DFT results

When KCmW2O8 (No. 15) is calculated with HSE06, the calculated minimum direct band gap is 4.97 eV and the calculated band gap including spin-orbit coupling is 4.24 eV. When C2H7K2NO13V2 (No. 2) is calculated with HSE06, the calculated minimum direct band gap is 4.19 eV and the calculated band gap including spin-orbit coupling is 4.19 eV. We ran GW (G0W0 from r2SCAN) on CaLa2PdO6 (P21/c) and found that its calculated minimum direct band gap is 3.81 eV, its VBM quasiparticle weight Z is 0.75, its QP renormalization factor Z_CBM is 0.76, its calculated band gap including spin-orbit coupling is 3.77 eV and its calculated minimum vertical band gap in the presence of SOC is 3.77 eV. We ran HSE06 on TaF5 (C2/c) and found that its calculated minimum direct band gap is 7.34 eV, its calculated band gap including spin-orbit coupling is 7.22 eV and its calculated minimum vertical band gap in the presence of SOC is 7.22 eV.